{"formula": "RbLa2PS2", "sg": "P-3m1", "xc": "r2SCAN+rVV10", "bulk modulus [GPa]": 50}